DFT results

## strontium copper oxide (SrCu2O3) [Cmmm], (001) surface, half a plane of Sr termination above Cu2O3
r²SCAN results
surface energy: 0.84 J/m²

## zirconium tin fluoride (ZrSnF6) [P2/c], (010) surface, Sn termination above 2 F, from the bulk band edges
r2SCAN+rVV10 results
electron affinity: 2.07 eV